Computed values

r²SCAN gives Pt3Pd4Zr2 (C2/m) a second-order elastic constant C11 of 277 GPa, a second-order elastic constant C12 of 162 GPa, a second-order elastic constant C13 of 146 GPa, a second-order elastic constant C22 of 266 GPa, a second-order elastic constant C23 of 174 GPa and a second-order elastic constant C33 of 301 GPa.
r²SCAN+rVV10 gives Zn3Sb2(NH3)12S8·2NH3 (P-1) a second-order elastic constant C44 of 6.5 GPa, a second-order elastic constant C55 of 5.6 GPa, a second-order elastic constant C66 of 8.5 GPa, a second-order elastic constant C14 of 0.4 GPa, a second-order elastic constant C15 of 2.1 GPa and a second-order elastic constant C16 of -0.1 GPa.
r²SCAN gives Mg4Sc (I4/mmm) a second-order elastic constant C11 of 71.0 GPa, a second-order elastic constant C12 of 19.4 GPa, a second-order elastic constant C13 of 41.2 GPa, a second-order elastic constant C33 of 44.6 GPa, a second-order elastic constant C44 of 52.3 GPa and a second-order elastic constant C66 of 32.6 GPa.
r²SCAN predicts that AlRu5Ta4 (P4/mmm) has a second-order elastic constant C11 of 416 GPa, a second-order elastic constant C12 of 161 GPa, a second-order elastic constant C13 of 207 GPa, a second-order elastic constant C33 of 341 GPa, a second-order elastic constant C44 of 88.8 GPa and a second-order elastic constant C66 of 101 GPa.
r²SCAN gives InZnAgSc (F-43m) a second-order elastic constant C11 of 108 GPa, a second-order elastic constant C12 of 80.4 GPa and a second-order elastic constant C44 of 56.1 GPa.
r²SCAN gives Au2NiAl (P4mm) a second-order elastic constant C11 of 176 GPa, a second-order elastic constant C12 of 153 GPa, a second-order elastic constant C13 of 151 GPa, a second-order elastic constant C33 of 182 GPa, a second-order elastic constant C44 of 61.7 GPa and a second-order elastic constant C66 of 62.0 GPa.
r²SCAN predicts that Ca3Ni4P4 (Immm) has a second-order elastic constant C11 of 226 GPa, a second-order elastic constant C12 of 44.8 GPa, a second-order elastic constant C13 of 92.2 GPa, a second-order elastic constant C22 of 157 GPa, a second-order elastic constant C23 of 74.2 GPa and a second-order elastic constant C33 of 191 GPa.
r²SCAN predicts that NbRh4Zn3 (P4/mmm) has a second-order elastic constant C11 of 331 GPa, a second-order elastic constant C12 of 117 GPa, a second-order elastic constant C13 of 180 GPa, a second-order elastic constant C33 of 275 GPa, a second-order elastic constant C44 of 104 GPa and a second-order elastic constant C66 of 71.1 GPa.
r²SCAN predicts that InZnCo (Pmmm) has a second-order elastic constant C11 of 194 GPa, a second-order elastic constant C12 of 52.1 GPa, a second-order elastic constant C13 of 68.3 GPa, a second-order elastic constant C22 of 153 GPa, a second-order elastic constant C23 of 27.6 GPa and a second-order elastic constant C33 of 213 GPa.
r²SCAN predicts that RuOF3 (P2_12_12_1) has a second-order elastic constant C11 of 44.2 GPa, a second-order elastic constant C12 of 23.8 GPa, a second-order elastic constant C13 of 8.0 GPa, a second-order elastic constant C22 of 132 GPa, a second-order elastic constant C23 of 36.3 GPa and a second-order elastic constant C33 of 86.0 GPa.
r²SCAN predicts that AlAg2Sr (R-3m) has a second-order elastic constant C11 of 109 GPa, a second-order elastic constant C12 of 41.0 GPa, a second-order elastic constant C13 of 21.6 GPa, a second-order elastic constant C33 of 67.6 GPa, a second-order elastic constant C44 of 14.4 GPa and a second-order elastic constant C14 of 1.5 GPa.
r²SCAN gives Fe4V (I4/m) a second-order elastic constant C11 of 281 GPa, a second-order elastic constant C12 of 98.9 GPa, a second-order elastic constant C13 of 120 GPa, a second-order elastic constant C33 of 255 GPa, a second-order elastic constant C44 of 104 GPa and a second-order elastic constant C66 of 83.9 GPa.
r²SCAN gives Al2Sc6O (Fm-3m) a second-order elastic constant C11 of 116 GPa, a second-order elastic constant C12 of 67.9 GPa and a second-order elastic constant C44 of 65.1 GPa.
r²SCAN+rVV10 predicts that Sr8PdCu2 (C2/m) has a second-order elastic constant C46 of 0.1 GPa.
r²SCAN predicts that Al2InSc3 (P4/mmm) has a second-order elastic constant C11 of 115 GPa, a second-order elastic constant C12 of 58.1 GPa, a second-order elastic constant C13 of 57.9 GPa, a second-order elastic constant C33 of 126 GPa, a second-order elastic constant C44 of 75.6 GPa and a second-order elastic constant C66 of 60.8 GPa.
r²SCAN gives K2ScSi4O10F (I4/m) a second-order elastic constant C16 of 2.2 GPa.
r²SCAN predicts that K3NpO6H2 (Pccn) has a second-order elastic constant C44 of 13.3 GPa, a second-order elastic constant C55 of 13.7 GPa and a second-order elastic constant C66 of 21.7 GPa.
r²SCAN gives Mn5Si3 (Cmmm) a second-order elastic constant C11 of 199 GPa, a second-order elastic constant C12 of 73.1 GPa, a second-order elastic constant C13 of 82.8 GPa, a second-order elastic constant C22 of 163 GPa, a second-order elastic constant C23 of 65.1 GPa and a second-order elastic constant C33 of 217 GPa.
r²SCAN gives GePN3 (P21) a second-order elastic constant C46 of -5.9 GPa.
r²SCAN gives NdMoBO6 (P21/c) a second-order elastic constant C11 of 169 GPa, a second-order elastic constant C12 of 23.5 GPa, a second-order elastic constant C13 of 71.9 GPa, a second-order elastic constant C22 of 124 GPa, a second-order elastic constant C23 of 75.1 GPa and a second-order elastic constant C33 of 177 GPa.
r²SCAN predicts that GaPOS3 (P1) has a second-order elastic constant C11 of 53.9 GPa, a second-order elastic constant C12 of 3.0 GPa, a second-order elastic constant C13 of 28.0 GPa, a second-order elastic constant C22 of 48.6 GPa, a second-order elastic constant C23 of 26.5 GPa and a second-order elastic constant C33 of 56.3 GPa.
r²SCAN gives Ga2InZn (P2_1/m) (remark: elastically unstable) a second-order elastic constant C46 of -11.0 GPa.
r²SCAN gives Sn6Au2Mn (Immm) a second-order elastic constant C44 of 12.4 GPa, a second-order elastic constant C55 of 18.7 GPa and a second-order elastic constant C66 of 9.4 GPa.
r²SCAN gives SnAg3 (Pm-3m) a second-order elastic constant C11 of 109 GPa, a second-order elastic constant C12 of 77.2 GPa and a second-order elastic constant C44 of 28.6 GPa.
r²SCAN+rVV10 predicts that InBiSr2Se5 (Cmc2_1) has a second-order elastic constant C44 of 21.2 GPa, a second-order elastic constant C55 of 34.6 GPa and a second-order elastic constant C66 of 22.0 GPa.
r²SCAN gives In2CuSbO6 (R3) a second-order elastic constant C11 of 258 GPa, a second-order elastic constant C12 of 147 GPa, a second-order elastic constant C13 of 77.5 GPa, a second-order elastic constant C33 of 140 GPa, a second-order elastic constant C44 of 37.6 GPa and a second-order elastic constant C14 of -1.1 GPa.
r²SCAN+rVV10 gives indium monosulfide (InS) (C2/m) a second-order elastic constant C44 of 18.2 GPa, a second-order elastic constant C55 of 27.1 GPa, a second-order elastic constant C66 of 27.3 GPa, a second-order elastic constant C15 of -3.8 GPa, a second-order elastic constant C25 of -11.5 GPa and a second-order elastic constant C35 of 10.7 GPa.
r²SCAN predicts that ordered AuGa0.5Al1.5 (P-4m2) has a second-order elastic constant C11 of 172 GPa, a second-order elastic constant C12 of 73.1 GPa, a second-order elastic constant C13 of 98.1 GPa, a second-order elastic constant C33 of 151 GPa, a second-order elastic constant C44 of 48.1 GPa and a second-order elastic constant C66 of 25.1 GPa.
r²SCAN predicts that Au2Pd2Ta (C2/m) has a second-order elastic constant C44 of 114 GPa, a second-order elastic constant C55 of 63.4 GPa, a second-order elastic constant C66 of 107 GPa, a second-order elastic constant C15 of 17.0 GPa, a second-order elastic constant C25 of -0.2 GPa and a second-order elastic constant C35 of -14.5 GPa.
r²SCAN+U gives RhMnO4 (P2_1/c) a second-order elastic constant C11 of 389 GPa, a second-order elastic constant C12 of 203 GPa, a second-order elastic constant C13 of 157 GPa, a second-order elastic constant C22 of 268 GPa, a second-order elastic constant C23 of 173 GPa and a second-order elastic constant C33 of 447 GPa.
r²SCAN predicts that Ta4V9 (R-3m) has a second-order elastic constant C11 of 270 GPa, a second-order elastic constant C12 of 167 GPa, a second-order elastic constant C13 of 155 GPa, a second-order elastic constant C33 of 268 GPa, a second-order elastic constant C44 of 45.2 GPa and a second-order elastic constant C14 of -1.3 GPa.
r²SCAN+rVV10 gives Mg(NO3)2·6H2O (P2_1/c) a second-order elastic constant C44 of 4.8 GPa, a second-order elastic constant C55 of 10.0 GPa, a second-order elastic constant C66 of 17.7 GPa, a second-order elastic constant C15 of -7.9 GPa, a second-order elastic constant C25 of -7.2 GPa and a second-order elastic constant C35 of 0.0 GPa.